DFT results

CrHf6In3Nb2 (space group Cmmm) by MACE-MPA-0 (machine-learned potential) -> G_H 38.91 GPa, isotropic Young's modulus in the Voigt–Reuss–Hill (VRH) scheme 104.5 GPa, maximum zone-centre vibrational frequency of the computational cell 173.2 cm⁻¹, excess enthalpy over a mechanical mixture of P4/mmm Hf2CrIn and P4/mmm Hf2NbIn 29.94 meV per atom, polycrystalline Poisson's ratio ν (Hill average) 0.343, polycrystalline longitudinal sound velocity 3.805 km s⁻¹
LaPd2Y (space group Amm2) by SevenNet-0 (machine-learned potential) -> G_H 12.66 GPa, isotropic Young's modulus in the Voigt–Reuss–Hill (VRH) scheme 35.86 GPa, polycrystalline Poisson's ratio ν (Hill average) 0.416, polycrystalline longitudinal sound velocity 3.410 km s⁻¹, speed of sound (shear waves, polycrystal) 1.294 km s⁻¹, Θ_D (elastic) 151.1 K
MgV2Cl6 (space group C2/m) by PET-OMat-S+D3(BJ) (machine-learned potential) (remark: not the ground state) -> G_H 16.20 GPa, isotropic Young's modulus in the Voigt–Reuss–Hill (VRH) scheme 40.48 GPa, polycrystalline Poisson's ratio ν (Hill average) 0.250
ScCuSTe (space group C2/m) by SevenNet-l3i5+D3(BJ) (machine-learned potential) -> G_H 24.20 GPa, isotropic Young's modulus in the Voigt–Reuss–Hill (VRH) scheme 63.47 GPa, maximum zone-centre vibrational frequency of the computational cell 291.1 cm⁻¹, polycrystalline Poisson's ratio ν (Hill average) 0.311, polycrystalline longitudinal sound velocity 4.055 km s⁻¹, speed of sound (shear waves, polycrystal) 2.123 km s⁻¹
InNZn2 (space group R-3m) by SevenNet-l3i5 (machine-learned potential) -> G_H 11.89 GPa, isotropic Young's modulus in the Voigt–Reuss–Hill (VRH) scheme 33.47 GPa, single-crystal elastic constant C11 98.19 GPa, single-crystal elastic constant C12 50.39 GPa, single-crystal elastic constant C13 41.61 GPa, single-crystal elastic constant C33 84.22 GPa
CN2Nb6 (space group P-31m) by SevenNet-0 (machine-learned potential) -> G_H 66.76 GPa, isotropic Young's modulus in the Voigt–Reuss–Hill (VRH) scheme 184.2 GPa, single-crystal elastic constant C11 341.2 GPa, single-crystal elastic constant C12 214.2 GPa, single-crystal elastic constant C13 214.4 GPa, single-crystal elastic constant C33 331.5 GPa
AlNaP2S5Se (space group P1) by PET-MAD-S 1.6+D3(BJ) (machine-learned potential) -> G_H 17.47 GPa, isotropic Young's modulus in the Voigt–Reuss–Hill (VRH) scheme 43.58 GPa, maximum zone-centre vibrational frequency of the computational cell 541.6 cm⁻¹, excess enthalpy over a mechanical mixture of C2 NaAlP2Se6 and C2 NaAlP2S6 3.312 meV per atom, polycrystalline Poisson's ratio ν (Hill average) 0.248
MgHg3STe3 (space group Amm2) by PBEsol -> G_H 12.80 GPa, isotropic Young's modulus in the Voigt–Reuss–Hill (VRH) scheme 34.92 GPa, polycrystalline Poisson's ratio ν (Hill average) 0.364, polycrystalline longitudinal sound velocity 2.968 km s⁻¹, speed of sound (shear waves, polycrystal) 1.371 km s⁻¹, Θ_D (elastic) 145.2 K
HfPt10Ta (space group C2/m) by MACE-MPA-0 (machine-learned potential) -> G_H 83.07 GPa, isotropic Young's modulus in the Voigt–Reuss–Hill (VRH) scheme 223.6 GPa, maximum zone-centre vibrational frequency of the computational cell 177.3 cm⁻¹, excess enthalpy over a mechanical mixture of Cmmm TaPt5 and Cmmm HfPt5 -3.035 meV per atom, polycrystalline Poisson's ratio ν (Hill average) 0.346, polycrystalline longitudinal sound velocity 4.202 km s⁻¹
CIn3N3Si (space group Pm) by PET-OMat-S (machine-learned potential) -> G_H 70.84 GPa, isotropic Young's modulus in the Voigt–Reuss–Hill (VRH) scheme 180.7 GPa, polycrystalline Poisson's ratio ν (Hill average) 0.276, calculated Vickers hardness (empirical relation) 10.70 GPa, polycrystalline longitudinal sound velocity 6.079 km s⁻¹, speed of sound (shear waves, polycrystal) 3.384 km s⁻¹
AsBi2ScSe4Te2 (space group Cm) by PET-OMAD-S+D3(BJ) (machine-learned potential) -> G_H 26.40 GPa, isotropic Young's modulus in the Voigt–Reuss–Hill (VRH) scheme 67.24 GPa, maximum zone-centre vibrational frequency of the computational cell 246.7 cm⁻¹, excess enthalpy over a mechanical mixture of Cm ScAs3Se4Te2 and Cm ScBi3Se4Te2 15.05 meV per atom, polycrystalline Poisson's ratio ν (Hill average) 0.274
Al2As3Bi3In4 (space group P3m1) by PET-OMat-S (machine-learned potential) -> G_H 14.32 GPa, isotropic Young's modulus in the Voigt–Reuss–Hill (VRH) scheme 38.21 GPa, single-crystal elastic constant C11 55.03 GPa, single-crystal elastic constant C12 28.05 GPa, single-crystal elastic constant C13 26.90 GPa, single-crystal elastic constant C33 74.56 GPa
Al2As4In4NSb (space group Pm) by PBEsol -> G_H 27.22 GPa, isotropic Young's modulus in the Voigt–Reuss–Hill (VRH) scheme 71.35 GPa, maximum zone-centre vibrational frequency of the computational cell 487.6 cm⁻¹, excess enthalpy over a mechanical mixture of Pm In4Al2NSb5 and Pm In4Al2NAs5 16.67 meV per atom, polycrystalline Poisson's ratio ν (Hill average) 0.310, calculated Vickers hardness (empirical relation) 4.111 GPa
CoHfRh2 (space group P4/mmm) by MACE-MPA-0 (machine-learned potential) -> G_H 81.49 GPa, isotropic Young's modulus in the Voigt–Reuss–Hill (VRH) scheme 213.3 GPa, single-crystal elastic constant C11 245.6 GPa, single-crystal elastic constant C12 135.4 GPa, single-crystal elastic constant C13 163.7 GPa, single-crystal elastic constant C33 262.5 GPa
CLaSSc (space group R3m) by PET-OMat-S (machine-learned potential) -> G_H 40.83 GPa, isotropic Young's modulus in the Voigt–Reuss–Hill (VRH) scheme 107.3 GPa, single-crystal elastic constant C11 135.7 GPa, single-crystal elastic constant C12 86.77 GPa, single-crystal elastic constant C13 62.60 GPa, single-crystal elastic constant C33 173.7 GPa
HgSeSn (space group P3m1) by LDA -> G_H 16.66 GPa, isotropic Young's modulus in the Voigt–Reuss–Hill (VRH) scheme 43.90 GPa, single-crystal elastic constant C11 65.25 GPa, single-crystal elastic constant C12 16.95 GPa, single-crystal elastic constant C13 35.29 GPa, single-crystal elastic constant C33 56.04 GPa